Computed values

- In-Ga-Zn oxide (amorphous, 3:1:2 metal atomic ratio), O atom (bonded to 2 In and 1 Ga; 3.80 Å from the defect) at an O vacancy holding one H (charge -1; as H on metal; the missing O was bonded to 2 In and 2 Zn; nearest metals In at 1.3 Å, In at 1.7 Å, In at 2.8 Å, Zn at 3.8 Å and Ga at 3.8 Å): HSE06 on r2SCAN geometries (remark: such values missed their lab check; a learned potential made the glass; metals trap two of the electrons, and in HSE06 such forms are almost never as stable as charge +1) nuclear quadrupole coupling constant C_Q of ¹⁷O 5.01 MHz
- amorphous InGaZnO4 (cooled at 3 K/ps), O atom (neighbours Ga at 1.81 Å (which has 4 O), Zn at 1.94 Å (5 O), Zn at 1.99 Å (3 O); 2.85 Å from the defect) at an O vacancy (charge 0; the missing O was bonded to 1 In, 1 Ga and 1 Zn; nearest metals In at 1.7 Å, Zn at 2.0 Å, Ga at 2.1 Å, Zn at 2.8 Å and Ga at 3.1 Å): LAK on r2SCAN geometries (remark: such values missed their lab check; a learned potential made the glass; it may ionize in a larger cell) nuclear quadrupole coupling constant C_Q of ¹⁷O 4.29 MHz, η_Q 0.57
- In-Ga-Zn oxide (amorphous, 1:3:6 metal atomic ratio), O atom (bonded to 3 Zn; 2.72 Å from the defect) at an O vacancy (charge +2; the missing O was bonded to 1 In, 1 Ga and 1 Zn; nearest metals Ga at 2.3 Å, Zn at 2.4 Å, In at 2.5 Å, Ga at 2.7 Å and Zn at 3.2 Å): r2SCAN (remark: such values missed their lab check; a learned potential made the glass) nuclear quadrupole coupling constant C_Q of ¹⁷O 4.53 MHz, η_Q 0.43
- amorphous Ga-Zn oxide (Ga:Zn = 2:1), O atom (bonded to 2 Ga and 2 Zn; 3.81 Å from the defect) at an O vacancy holding one H (charge -1; as H on metal; the missing O was bonded to 3 Ga; nearest metals Ga at 1.4 Å, Ga at 1.6 Å, Ga at 2.2 Å, Ga at 3.4 Å and Zn at 3.4 Å): LAK on r2SCAN geometries (remark: such values missed their lab check; a learned potential made the glass; metals trap two of the electrons, and in HSE06 such forms are almost never as stable as charge +1) nuclear quadrupole coupling constant C_Q of ¹⁷O 3.46 MHz